## S_Ni substitution at the Σ3 (111)[1-10] STGB in CsCl-type NiAl, 1.76 solutes per nm² of boundary
r²SCAN results
smallest distance between an sulfur atom and any nickel atom: 2.11 Å
smallest distance between an sulfur atom and any aluminum atom: 2.46 Å
Bader charge of the S solute: -1.62 e
solute-induced expansion normal to the boundary (relative to the clean boundary): 0.10 Å